Calculated properties

## Y-Ag compound Y₄Ag in I4/mmm, #139
r²SCAN results
mean atomic volume: 29.8 Å3/atom

## sodium nickel oxide NaNiO₂ in P2₁/c, #14, (010)-oriented surface, 6.0 Å thick film
r²SCAN results
CBM depth below vacuum: 3.48 eV

## Y6PdPtAg4 in I4/mmm
r²SCAN results
computed electronic band gap: 0.00 eV

## Hf-Ir-Al compound HfIrAl₂ in Cmcm, #63
PET-OMat-S (machine-learned potential) results
isotropic shear modulus μ (Hill approximation): 63.86 GPa
VRH Young's modulus: 167.1 GPa
ν_H: 0.308
polycrystalline longitudinal elastic wave velocity v_l: 4.712 km/s
polycrystalline transverse sound velocity: 2.480 km/s
Debye characteristic temperature from elastic data: 321.2 K